First-principles data

Formula  Space group  System  Functional  Remark  Work function [eV]  experiment
Hf2Au8Zn  Immm  (010) surface, 9.8 Å film  N12  -  4.50  -
C40 Si2V  P6222  (11-20) surface, 9.8 Å slab  GGA-PBEsol  -  4.36  Si2V (P6222): work function 3.2 eV (298 K)
monoclinic Cu4Ni3  C2/m  (001) surface, 5.2 Å slab  r²SCAN  -  4.39  -
monoclinic CHf5N4  C2/m  (110) surface, 6.0 Å slab  r²SCAN  -  3.47  -
hexagonal Ni2Sn3  P63/mmc  (0001) surface, 18.5 Å slab  r²SCAN  -  4.02  -
Mg2CuNiGe2  Ibam  (010) surface, 18.5 Å film  r²SCAN  -  3.70  -
orthorhombic Nb5Te  Cmmm  (010) surface, 13.7 Å slab  r²SCAN  -  4.87  -
MnAlSi  I4mm  (110) surface, 4.2 Å film  r²SCAN  doubtful  4.25  -
ScZrSnC  P63mc  (11-20) surface, 8.3 Å film  GAM  -  3.30  -
L12 GaPu3  -  (311) surface, 5.4 Å slab  GGA-PBEsol  not the ground state  3.24  -
tetragonal FeLuNO  P4/mmm  (110) surface, 6.9 Å slab  TM  -  3.01  -
YAuAgIn  -  (110) film, about 10 Å thick, with Cu for the outermost Ag  HSE  -  3.69  -
tetragonal BaPdRhSb2  P4/nmm  (100) surface, 9.4 Å slab  optB88-vdW  -  3.61  -
orthorhombic N2NbV  Imm2  (100) surface, 7.1 Å slab  GGA-PBEsol  -  4.04  -
tetragonal As2LaNiRu  P4/nmm  (100) surface, 8.5 Å slab  LDA  -  4.25  -
tetragonal Ag2CuSe4Sn  I-4  (100) surface, 5.9 Å slab  GGA-PBEsol  -  5.07  -